Simulation summary

HSE gives a neutral P monovacancy (V_P) (site 2 of 6) in rhombohedral In₇P₆Sb in No. 160 (42-atom supercell) (remark: doubtful: the moment doesn't fit the electron count, so bands are partly filled on this k-mesh) a calculated gap between filled and empty levels of 0.000 eV, a net spin moment of the cell of 1.5 μB and a largest spin moment on one atom of 0.122 μB. GGA-PBEsol gives In substituting for Pd in TiPdSi in Pnma (1 in 16) a calculated gap between filled and empty levels of 0.000 eV. DFT-LDA gives Fe on the Ga site (Fe_Ga) in chalcopyrite AgGaSe₂ (x_Fe = 25%) (remark: doubtful: the moment doesn't fit the electron count, so bands are partly filled on this k-mesh) a calculated gap between filled and empty levels of 0.000 eV. HSE predicts that triclinic Rb₅Co₂O₄ in No. 2 has a calculated gap between filled and empty levels of 2.292 eV and a largest spin moment on one atom of 2.462 μB. HSE gives Mn on the In site (Mn_In) in wurtzite InN in No. 186 (x_Mn = 4.17%) a calculated gap between filled and empty levels of 0.497 eV, a net spin moment of the cell of 4 μB and a largest spin moment on one atom of 3.546 μB. DFT-LDA gives Au substituting for Cd (site 1 of 4) in Cd4Zn2S5Se in P3m1 (1 in 12) (remark: doubtful: the moment doesn't fit the electron count, so bands are partly filled on this k-mesh) a calculated gap between filled and empty levels of 0.000 eV. DD-RSH-CAM predicts that H on the O site (H_O) (site 1 of 3) in moganite (SiO₂) in No. 15 (site fraction 1/24) has a calculated gap between filled and empty levels of 5.342 eV, a net spin moment of the cell of 1 μB and a largest spin moment on one atom of 0.141 μB. GGA-PBEsol gives a neutral As vacancy in CuAu-ordered Ga2AsSb in P-4m2 (32-atom cell) a calculated gap between filled and empty levels of 0.000 eV. GGA-PBEsol gives Au on the Sn site (Au_Sn) in ilmenite-type ZnSnO₃ (site fraction 1/8) a calculated gap between filled and empty levels of 0.399 eV. TM gives Hg on the Tl site (Hg_Tl) in triclinic Tl₂Pb₂Se₃ in No. 2 (site fraction 1/8) a calculated gap between filled and empty levels of 0.000 eV. DFT-LDA gives a neutral Sn monovacancy (V_Sn) (3-fold site) in rhombohedral KNaSn₂Cl₆ in No. 146 (30-atom supercell) a calculated gap between filled and empty levels of 1.555 eV. r²SCAN predicts that Pb on the Ga site (Pb_Ga) in orthorhombic GaAl₃P₂Sb₂ in No. 38 (site fraction 1/4) has a calculated gap between filled and empty levels of 0.000 eV. r²SCAN predicts that S on the P site (S_P) (next to 1 Al and 3 In) in rhombohedral In₂Al₅P₃Sb₄ in No. 160 (x_S = 16.7%) has a calculated gap between filled and empty levels of 0.000 eV. mBEEF gives a neutral Sb interstitial in Ga6PSb5 in Pmm2 (24-atom cell) a calculated gap between filled and empty levels of 0.000 eV. DFT-LDA gives Sb substituting for Te (site 1 of 2) in Ag2In2SeTe3 in C2 (1 in 12) a calculated gap between filled and empty levels of 0.000 eV. r2SCAN0 gives Fe on the Ag site (Fe_Ag) in tetragonal AgInTe₂ in No. 122 (site fraction 1/8) a calculated gap between filled and empty levels of 1.282 eV, a net spin moment of the cell of 3 μB and a largest spin moment on one atom of 2.963 μB. HSE predicts that KH3Cu2P2O8F2 in C2/m has a calculated gap between filled and empty levels of 3.941 eV and a largest spin moment on one atom of 0.804 μB. vdW-DF-C09 predicts that a neutral As monovacancy (V_As) (site 3 of 5) in trigonal In₃Al₃As₅Sb in No. 156 (36-atom supercell) (remark: doubtful: the moment doesn't fit the electron count, so bands are partly filled on this k-mesh) has a calculated gap between filled and empty levels of 0.000 eV. HSE gives In on the Sn site (In_Sn) in trigonal SrSnGe in No. 156 (site fraction 1/9) a calculated gap between filled and empty levels of 0.000 eV. GGA-PBEsol predicts that N on the O site (N_O) (site 2 of 7) in triclinic BaCdP₂O₇ in No. 2 (site fraction 1/28) has a calculated gap between filled and empty levels of 0.437 eV. DFT-LDA gives a neutral Ge monovacancy (V_Ge) (next to 1 Ge, 1 Si and 2 Sn) in monoclinic SnGe₅Si₈ in No. 8 (42-atom supercell) a calculated gap between filled and empty levels of 0.000 eV. HSE predicts that a neutral N monovacancy (V_N) (site 3 of 7) in monoclinic Ga₆AlN₇ in No. 8 (28-atom supercell) has a calculated gap between filled and empty levels of 0.000 eV. r²SCAN gives Ca3Ag3As2Sb in P31m a calculated gap between filled and empty levels of 0.028 eV. r²SCAN predicts that a neutral As monovacancy (V_As) (site 1 of 4) in rhombohedral InAl₅As₆ in No. 146 (24-atom supercell) has a calculated gap between filled and empty levels of 0.000 eV.